With r²SCAN+U, we obtain for ZnCr₂SnO₆ (R3) a magnitude of the Cr spin magnetic moment with spin-orbit coupling of 2.46 μ_B and a total m_s (with SOC) of 6.00 μB per formula unit.
With r²SCAN+rVV10, we obtain for Rb₃Ce₂PaSe₆ (C2/m) a magnitude of the Ce spin magnetic moment with spin-orbit coupling of 1.12 μ_B, a magnitude of the Pa spin magnetic moment with spin-orbit coupling of 1.15 μ_B and a total m_s (with SOC) of 3.85 μB per formula unit.